First-principles data

We ran r2SCAN on the (0001) surface of ScZr3In3 [P63/m] (4.9 Å film) and found that its surface energy σ is 1.21 J/m2.
We ran HSE06 on a germanium-on-arsenic substitution (GeAs) in AsCuPd5 [P4/mmm, tetragonal] (1 of 4 replaced) and found that its substitution energy E_sub is -0.01 eV.
We ran MS0 on a neutral oxygen vacancy defect (VO) in Ag3O [P-31m, trigonal] (calculated in a cell of 24 atoms) and found that its D(E) averaged from about 0.4 eV below to about 0.4 eV above EF is 0.145 states/eV per atom.
We ran TASK on the rutile-type O2W(1 0 1) surface (9.4 Å thin film) and found that its E_vac − EF is 3.24 eV. In experiments on O2W (P21/c), the work function is 4.95 eV.